Computed values

formula  space group  case  method  remark  result
dissociative ionization of gas-phase MoO₂I by electron impact to give MoO₂⁺ + I + 2e⁻  -  -  PBE0-D3(BJ)//ωB97X-D3(BJ)  not checked against measurements  thermodynamic threshold energy at 0 K 11.89 eV
monoclinic gallium oxide  -  C substituting for O, oxygen site having 3 gallium neighbours, mean distance 1.91 Å, excess of spin-up over spin-down worth 1 μB at charge +3 and 0 μB at charge +2, charge +2 relaxed to a metastable form  r²SCAN  it has rearranged away from the named sites; one charge is never the lowest (negative U); a lower electronic state was found; the host also self-traps holes; such energies were too low in their lab check  vertical PL energy, valence band hole captured by the defect at q = +2 0.18 eV
gaseous AsCl2(OtBu)  -  name: (tert-butoxy)dichloroarsine  B2GP-PLYP-D3(BJ)//ωB97X-D3(BJ)  not checked against measurements  vertical ionisation energy (VIE) 10.17 eV; AEA 1.42 eV; vertical photodetachment energy of the anion 3.29 eV
substitutional tungsten on an tantalum site in a-TaN  -  sample mean, one value per site  RPBE on r²SCAN geometries  not checked against measurements; a learned potential made the glass; some hops don't start from their lowest state; some hops differ from the host atom's; sites were chosen for an easy hop of the host's atom  energy gained on bringing a Ta vacancy from far away to a neighbouring site -0.22 eV; difference in vacancy-mediated diffusion activation energy from Ta self-diffusion, taken as barrier difference less vacancy binding energy 0.07 eV
α-quartz SiO2(0001) with 9.7 geminal silanols per nm², after adsorbing 1.4 HF per nm²  -  1.44 nm² cell  r²SCAN+rVV10  -  vacuum-referenced valence-band maximum (VBM) of the slab -7.96 eV; CBM of the slab vs. vacuum -1.57 eV
a single W adatom on Cu(100) with Mn in a quarter of its top layer  -  -  r²SCAN+rVV10  not checked against measurements; the adatom is metastable, as it's lower once it enters or rearranges the surface; functionals disagree on its spin; the added element's arrangement is assumed  barrier for replacement of a surface-layer atom by the adatom (exchange process) 0.602 eV
In₂O₃ (amorphous)  -  O atom (bonded to 4 In; 2.92 Å from the defect) at an O vacancy holding one H (charge +1; as H on metal; the missing O was bonded to 3 In; nearest metals In at 2.1 Å, In at 2.3 Å, In at 3.1 Å, In at 3.7 Å and In at 3.9 Å)  r²SCAN  such values missed their lab check; a learned potential made the glass; includes a lasting rearrangement of the glass  C_Q (e²qQ/h) of ¹⁷O -3.19 MHz; asymmetry ηQ of the quadrupole coupling tensor 0.44
reduced-density amorphous InGaZnO₄ (ρ = 5.53 g cm⁻³)  -  O atom (of a hydroxyl; neighbours Ga at 2.05 Å (which has 4 O), In at 2.30 Å (6 O), In at 2.39 Å (5 O); H at 0.987 Å; 0.99 Å from the defect) at an O vacancy holding two H (charge +2; as one H on metal and a hydroxyl; the missing O was bonded to 2 In, 1 Ga and 1 Zn; nearest metals Ga at 1.7 Å, Zn at 2.0 Å, In at 2.6 Å, In at 2.9 Å and Ga at 3.1 Å)  HSE06 ΔSCF on r²SCAN geometries  a learned potential made the glass; without the cell's charged background, about 0.2 eV higher per unit of positive charge  O 1s XPS binding energy shift vs. the mean over O atoms in the defect-free film 1.74 eV
Pt-doped stepped Ir(211) (one dopant atom on the Ir site 0.7 Å below the surface)  -  -  rev-vdW-DF2  this method missed its lab check on pure metals  substitution energy of Pt for Ir relative to bulk Pt and bulk Ir -0.20 eV; segregation energy ΔE_seg referenced to a like site 4.6 Å beneath the surface (negative values favour this site) -0.46 eV
Mo (110), bare  -  reaction MoO2Cl2 → MoOCl2* + O* at a full inhibitor layer of trichloro(propyl)silane (bound by Si(nPr)Cl3 → SiC3H7* + 3 Cl*; 2.0 per nm²), in-plane cell area 1.54 nm², pressure of the gas 10 Pa  transition-state theory on r²SCAN+rVV10  not checked against measurements; the inhibitors move aside, over an unknown barrier; the product can fall back, so it assumes a further step that takes 1 s; with estimated vibrations  log10 of the net rate per site in s⁻¹ at 250 °C, ignoring competing reactions 0.9; log10 of the net rate per site in s⁻¹ at 400 °C, ignoring competing reactions -2.5; log10 of the net rate per site in s⁻¹ at 550 °C, ignoring competing reactions -4.6
amorphous In-Ga-Zn oxide (In:Ga:Zn = 1:1:2)  -  Ga atom (with a share of the trapped electrons; neighbours O at 1.86, 1.93 and 1.99 Å; nearest metal Zn at 2.39 Å; 4.5 Å from the defect) at an O vacancy holding one H (charge -1; as H on metal; the missing O was bonded to 1 Ga and 2 Zn; nearest metals Zn at 1.6 Å, Zn at 1.9 Å, Ga at 2.0 Å, Zn at 2.9 Å and Ga at 3.3 Å)  r²SCAN  not checked against measurements; a learned potential made the glass; it may ionize in a larger cell; metals trap two of the electrons, and in HSE06 such forms are almost never as stable as charge +1; without the cell's charged background, about 0.2 eV higher per unit of positive charge; with the core hole its sign may differ  Ga 1s BE shift (initial state only) vs. mean Ga BE of the defect-free film -0.18 eV; initial-state ΔBE(Ga 1s) vs. the same atom without the defect 0.10 eV
fcc rhodium  -  -  HSE  not checked against measurements  spin-summed Fermi surface area 85.3 Å⁻²; average carrier speed at the Fermi level 8.67 ×10⁵ m/s; g(EF), electronic density of states per atom at the Fermi level 0.910 states/(eV atom)
gas-phase dissociation Nb(NMe2)3⁺ → Nb(NMe2)2 + NMe2⁺  -  -  ωB97M-V//ωB97X-D3(BJ)  not checked against measurements; a ground state's spin is unsure; the ion is taken intact, though it has a lower isomer  energy of dissociation at 0 K 7.09 eV
(101̄4) NiCl₂  -  reaction Ni* + 2 Cl* + 2 N2H4(g) → Ni vacancy + NiCl2(N2H4)2(g) at a top Ni atom (originally bonded to 5 Cl), periodic surface cell, 1.44 nm² in area  HSE06-D3(BJ)//r²SCAN+rVV10  not checked against measurements; another spin state is close in energy  net reaction energy per atom removed 0.83 eV
OSG (SiCOH) with a Si-CH₂-Si to Si-O-Si ratio of 1:3 (Si₃₂C₁₆O₄₈H₃₂ cell)  -  one triplet O2 molecule, lowest-energy site in one cell, centered 2.33 Å from the nearest atom of the pristine glass, shortest contact O–H 2.52 Å  rev-vdW-DF2 on r²SCAN+rVV10 geometries  not checked against measurements; the glass is a bond-switching model; the search can miss sites where the gas takes an electron or reacts  solution energy (relative to the free gas, negative if bound) -0.19 eV
heavily N-doped 4H-SiC (P6_3mc) with 2.08% substitution on the C sublattice (1.0×10²¹ cm⁻³)  -  neutral impurity under periodic boundary conditions, cubic-like (k) site surrounded by 4 Si, site-symmetry group 3m, cell held at the undoped r2SCAN lattice, without spin-orbit coupling  TASK on r²SCAN geometries  the same calculation in HSE06 missed its lab check; another form is close in energy, and other methods may prefer it  cc component of the optical mass tensor for undoped host bands rigidly filled to the same electron density 0.554 m₀; optical effective mass for E ⊥ c (pure host, rigid bands, equal electron count) 0.371 m₀
wurtzite AlN with 16.7% Ca and 16.7% Hf on the cation sublattice  -  (0001) film, -3% epitaxial strain, one Al₃₂Ca₈Hf₈N₄₈ SQS supercell  r²SCAN+rVV10  -  mean BEC of N perpendicular to c -2.70 e; mean Z*∥(N), parallel to c -2.80 e
HCl* → Cl* + H* on Si-terminated tetragonal MoSi₂(112) with 9.7 preadsorbed F atoms per nm²  -  slab area 1.24 × 10⁻¹⁴ cm² per cell  r²SCAN+rVV10//rev-vdW-DF2  the same calculation in rev-vdW-DF2 missed its lab check on clean surfaces' barriers; the surface itself rearranges; may include a further rebuilding of the surface; any barrier to entering the layer is left out  energy of the activated complex relative to the reactant in the gas phase 0.26 eV
clean α-Al₂O₃(0001) surface  -  ordered monolayer of the phosphonic acid C6H7O3P (R-PO(OH)2 → RPO3H* + H*, R = phenyl, H* on a surface anion), 3.41 × 10¹⁴ molecules/cm², 2 per cell  rev-vdW-DF2  not checked against measurements; protons moved, so the layer isn't quite the equation's product; includes a rearrangement of the surface  energy change per molecule on reaction of the gas with the uncoated surface (negative if energy is released) -3.95 eV; area-normalized reaction energy with respect to the uncoated substrate and the vapor (negative values favorable) -13.5 eV/nm²
LaI  P63/mmc  r2SCAN structure  r²SCAN + SOC + Boltzmann transport with a constant mean free path  the same calculation in r2SCAN missed its lab check; the structure isn't fully relaxed; without dispersion, so weakly bound layers or chains may lie too far apart; so anisotropic that a polycrystal's value can lie far from the mean  Hall carrier density at 295 K from the absolute value of the average Hall coefficient 0.692 ×10²² cm⁻³; μH/λ at 295 K (mean free path λ in nm) 2.55 cm² V⁻¹ s⁻¹
IrSi  Pnma  free-standing 0.58 nm diameter [010] nanowire, 6 atoms per repeat, as Ir3Si3  PBEsol on rescaled r²SCAN geometries  its moments gain little, and may vanish with more k-points  g(EF), electronic density of states per atom at the Fermi level 0.601 states/(eV atom)
baddeleyite-type hafnium oxide  -  N substituting for O adjacent to a vacancy on the O sublattice, charge 0, spin 1/2, on the O site with 4 Hf at a mean 2.20 Å and the O site with 3 Hf at a mean 2.08 Å, about C1 symmetry, nucleus: Hf with 7 O at 2.05 to 2.25 Å, 3.37 Å from the atom with the most spin  PBEsol on HSE06 geometries  hardly checked against measurements for such a metal; the orbital term is left out, and may be large; the isotropic part lacks core polarization  A_iso(¹⁷⁷Hf) 19.1 MHz; axial part (A∥ − A_iso)/2 of the ¹⁷⁷Hf hyperfine tensor 0.45 MHz
2L-ZrSe₂ (antiparallel, AbC AcB → AbC BaC sliding)  -  layers pressed together at 2 GPa, registry given from bottom to top, anions as capital letters  rev-vdW-DF2  not checked against measurements  lattice const. (fixed to the 1L value) 3.768 Å; change in the electrostatic potential step (top vacuum minus bottom vacuum) -207.5 mV; 2D ferroelectric polarization (half the magnitude of the out-of-plane dipole change per area on switching) 0.919 pC/m; 2D elastic tensor component C11 of one layer 67.3 N/m; 2D elastic tensor component C12 of one layer 12.7 N/m
2×1-reconstructed clean Si(001)  -  reaction C2H2(g) → C2H2* (addition to dangling bonds; one C atom bonds to each site) at the two atoms of one dimer (bare Si and bare Si), slab model with a 2.36 nm² lateral cell  r²SCAN+rVV10  this method missed its lab check on barriers; a barrierless path may exist  activation barrier from the adsorbed state 0.05 eV; apparent activation energy (TS relative to the separated reactants) -0.67 eV; reverse activation energy 2.36 eV
gas-phase reaction La(iPr-amd)3 + H2O → La(OH)(iPr-amd)2 + HiPr-amd  -  iPr-amd: N,N'-diisopropylacetamidinato  r²SCAN-D4//PBE0-D3(BJ)  not checked against measurements  ΔrH(298 K) 17.2 kJ mol⁻¹
amorphous oxide with a metal composition of In:Ga:Zn = 2:1:1  -  O atom (neighbours Ga at 1.81 Å (which has 4 O), Zn at 1.93 Å (4 O), In at 2.12 Å (6 O)), quenched structure 4 without defects, reorganized into a lower-energy form, spectrum broadened by 1 eV, energy scale aligned using the measured ZnO peak  r²SCAN with half a core hole  such values missed their lab check; a learned potential made the glass  O K-edge XANES onset energy at σ = 0.25 Mb 532.10 eV; normalized first moment of the O K-edge XAS spectrum over 528–548 eV 538.73 eV; photon energy hν of the single maximum in the O K-edge photoabsorption cross-section 534.9 eV
bare (0001)-oriented ruthenium surface  -  surface Ru atom (bonded to 9 Ru, and to Al and C of the adsorbate; 0.1 Å above the adsorbate-free surface's top heavy atom; one of 2 alike) beside intact adsorbed AlHMe2, adsorbate coverage of 0.99 per nm²  r²SCAN+rVV10  at best metastable, as a reacted form is lower  shortest Ru-Ru bond distance 2.61 Å; upper end of the Ru–Ru bond-length range 2.86 Å; ruthenium–aluminum bond distance to the adsorbate 2.52 Å; ruthenium–carbon bond distance to the adsorbate 2.59 Å
amorphous In-Ga-Zn oxide (In:Ga:Zn = 1:2:1)  -  In atom (neighbours O at 2.14, 2.15, 2.22 and 2.30 Å; nearest metal Zn at 2.96 Å; 2.39 Å from the defect) with the most spin in its sphere at an O vacancy (charge +1; the missing O was bonded to 3 In and 1 Ga; nearest metals In at 2.4 Å, In at 2.4 Å, In at 2.6 Å, Ga at 2.9 Å and Zn at 3.1 Å)  r²SCAN  a learned potential made the glass; it may ionize in a larger cell; this form is never the stable one in HSE06  l = 0 component of the spin population in the atom's PAW augmentation sphere 0.161 electrons; p component of the local spin magnetization in the PAW sphere 0.039 electrons; l = 2 spin population in the atom's PAW augmentation sphere 0.000 electrons
gas-phase dissociative ionization e⁻ + FeCpH(CO) → FeCp(CO)⁺ + H + 2 e⁻  -  -  ωB97M-V//ωB97X-D3(BJ)  not checked against measurements; a ground state's spin is unsure  thermodynamic threshold energy at 0 K 9.23 eV
amorphous oxide with a metal composition of In:Ga:Zn = 5:1:6  -  O atom (bonded to 3 In and 1 Zn; 2.61 Å from the defect) at an O vacancy (charge +2; the missing O was bonded to 2 In and 2 Zn; nearest metals Zn at 2.0 Å, Zn at 2.4 Å, In at 2.4 Å, In at 2.7 Å and Zn at 3.0 Å)  HSE06 on r²SCAN geometries  such values missed their lab check; a learned potential made the glass  C_Q (e²qQ/h) of ¹⁷O 1.77 MHz
the gas-phase dissociative ionization e⁻ + CoF(NH2) → Co(NH2) + F⁺ + 2 e⁻  -  -  B2GP-PLYP-D3(BJ)//ωB97X-D3(BJ)  not checked against measurements  thermodynamic threshold energy at 0 K 23.01 eV
gas-phase dissociation GaMe2(PH3) → GaMe2 + PH3  -  -  r²SCAN-D4//ωB97X-D3(BJ)  not checked against measurements  D_0 0.40 eV